Calculated properties

Compound	Symmetry	System	Theory	Remark	Result
α-quartz silicon dioxide	P3221, trigonal	Ir dopant on a Si site, total spin moment of 3 μB in the 0 charge state and 2 μB in the -1 charge state, with a metastable structure in the -1 charge state	r2SCAN + one-dimensional multiphonon theory with HSE06 coupling	from an extrapolated curve; other routes probably dominate; such values missed their lab check badly, and real capture can be far faster	direct non-radiative multiphonon capture cross-section for electrons at 300 K, defect initially in charge state 0 1.5e-22 cm²
beta-trisilicon tetranitride	-	N interstitial, spin state with total moment 1 μB for defect charge +2 and 0 μB for defect charge +1	DD-r2SCAN + one-dimensional multiphonon theory with HSE06 coupling	from an extrapolated curve; such values missed their lab check badly, and real capture can be far faster	direct multiphonon hole capture cross-section at 300 K, charge state +1 4.1e-21 cm²
m-hafnium dioxide	-	Ni dopant on a Hf site, spin state with total moment 2 μB for defect charge 0 and 1 μB for defect charge -1	HISS + one-dimensional multiphonon theory with HSE06 coupling	the spin is unsure; a lower electronic state was found; the host also self-traps holes; from an extrapolated curve; near or past the s-wave limit, so it only shows fast capture; such values missed their lab check badly, and real capture can be far faster	direct multiphonon hole capture cross-section at 300 K, charge state -1 4.1e-13 cm²
indium gallium zinc oxide	P2/m, monoclinic	indium–oxygen divacancy, cation-ordered, In site with 6 O neighbours (mean 2.19 Å) and O site with 3 In + 1 Zn neighbours (mean 2.12 Å), moment 2 μB in charge state +1 and 1 μB in charge state 0	HISS + one-dimensional multiphonon theory with HSE06 coupling	one charge is never the lowest (negative U); from an extrapolated curve; other routes probably dominate; such values missed their lab check badly, and real capture can be far faster	direct non-radiative multiphonon capture cross-section for electrons at 300 K, defect initially in charge state +1 1.1e-19 cm²
monoclinic zirconium oxide	P21/c, monoclinic	Os dopant on a Zr site, spin state with total moment 3 μB for defect charge +1 and 2 μB for defect charge 0	HISS + one-dimensional multiphonon theory with HSE06 coupling	from an extrapolated curve; other routes probably dominate; such values missed their lab check badly, and real capture can be far faster	direct non-radiative multiphonon capture cross-section for electrons at 300 K, defect initially in charge state +1 5.9e-24 cm²
diamond cubic Si	Fd-3m	W on Si's site, net spin 2 μB at charge 0 and 1 μB at charge -1	r2SCAN + one-dimensional multiphonon theory with HSE06 coupling	one charge would lose its carrier to a band; such values missed their lab check badly, and real capture can be far faster	direct non-radiative multiphonon capture cross-section for electrons at 300 K, defect initially in charge state 0 7e-17 cm²
wurtzite gallium(III) nitride	-	Ge dopant on a Ga site next to an interstitial H atom, total spin moment of 0 μB in the +2 charge state and 1 μB in the +1 charge state, with a metastable structure in the +2 charge state	HSE06 + one-dimensional multiphonon theory	one charge is never the lowest (negative U); the pair isn't bound at some charges; from an extrapolated curve; such values missed their lab check badly, and real capture can be far faster	direct non-radiative multiphonon capture cross-section for electrons at 300 K, defect initially in charge state +2 1.4e-14 cm²; direct non-radiative multiphonon capture cross-section for electrons at 150 K, defect initially in charge state +2 8.4e-16 cm²; direct non-radiative multiphonon capture cross-section for electrons at 450 K, defect initially in charge state +2 3.7e-14 cm²; electron capture coefficient Cn at 300 K by direct multiphonon capture, initial charge state +2 3.7e-07 cm³/s; apparent activation energy for thermally activated electron capture, from σn(T) near 300 K, capture at charge +2 0.08 eV
4H-SiC	P63mc	N on C's site next to interstitial H, on the quasi-cubic site of C, net spin 1 μB at charge +1 and 0 μB at charge 0	HSE06 + one-dimensional multiphonon theory	one charge is never the lowest (negative U); other routes probably dominate; such values missed their lab check badly, and real capture can be far faster	direct non-radiative multiphonon capture cross-section for electrons at 300 K, defect initially in charge state +1 6.4e-21 cm²; direct non-radiative multiphonon capture cross-section for electrons at 150 K, defect initially in charge state +1 4.5e-21 cm²; direct non-radiative multiphonon capture cross-section for electrons at 450 K, defect initially in charge state +1 2e-20 cm²; electron capture coefficient Cn at 300 K by direct multiphonon capture, initial charge state +1 1.3e-13 cm³/s; apparent activation energy for thermally activated electron capture, from σn(T) near 300 K, capture at charge +1 0.05 eV
monoclinic gallia	-	N dopant on an O site, 3-coordinate O site, mean O–Ga bond length 1.87 Å, spin-only moments 1 μB (charge +2) and 0 μB (charge +1), charge +2 in a higher-lying local minimum	HISS + one-dimensional multiphonon theory with HSE06 coupling	the carrier changes its orbital on the way; the host also self-traps holes; the repulsion is overstated; such values missed their lab check badly, and real capture can be far faster	direct multiphonon hole capture cross-section at 300 K, charge state +1 4.2e-21 cm²
bixbyite In2O3	Ia-3	Ga on In's site, on the In site with 6 O neighbours at a mean 2.18 Å, net spin 1 μB at charge +1 and 0 μB at charge 0	DD-r2SCAN + one-dimensional multiphonon theory with HSE06 coupling	the host also self-traps holes; from an extrapolated curve; such values missed their lab check badly, and real capture can be far faster	direct multiphonon hole capture cross-section at 300 K, charge state 0 4.7e-15 cm²
zinc-blende GaAs	F-43m	Ru on Ga's site, net spin 1 μB at charge 0 and 2 μB at charge -1	HSE06 + one-dimensional multiphonon theory	the spin is unsure; from an extrapolated curve; depends on where the coupling is taken; such values missed their lab check badly, and real capture can be far faster	direct non-radiative multiphonon capture cross-section for electrons at 300 K, defect initially in charge state 0 3.8e-19 cm²; direct non-radiative multiphonon capture cross-section for electrons at 150 K, defect initially in charge state 0 3.3e-19 cm²; direct non-radiative multiphonon capture cross-section for electrons at 450 K, defect initially in charge state 0 3.5e-19 cm²; electron capture coefficient Cn at 300 K by direct multiphonon capture, initial charge state 0 1.8e-11 cm³/s; apparent activation energy for thermally activated electron capture, from σn(T) near 300 K, capture at charge 0 0.00 eV
zinc-blende Si0.5Ge0.5	F-43m, cubic	Pt dopant on a Si site, ordered compound, not a random alloy, M_tot(q = -1) = 1 μB, M_tot(q = -2) = 0 μB	HSE06 + one-dimensional multiphonon theory	the same atoms are lower as another defect; the spin is unsure; such values missed their lab check badly, and real capture can be far faster	direct non-radiative multiphonon capture cross-section for electrons at 300 K, defect initially in charge state -1 5.6e-17 cm²; direct non-radiative multiphonon capture cross-section for electrons at 150 K, defect initially in charge state -1 1.1e-17 cm²; direct non-radiative multiphonon capture cross-section for electrons at 450 K, defect initially in charge state -1 9.6e-17 cm²; electron capture coefficient Cn at 300 K by direct multiphonon capture, initial charge state -1 1.1e-09 cm³/s; apparent activation energy for thermally activated electron capture, from σn(T) near 300 K, capture at charge -1 0.04 eV